DFT results

Task: estimate the r2SCAN+rVV10 result for cubic silicon(111) on CaFe2O4-type strontium yttrium oxide (001).
Answer: interfacial work of separation 1.64 J m⁻² and interface dipole potential step ΔV 1.51 eV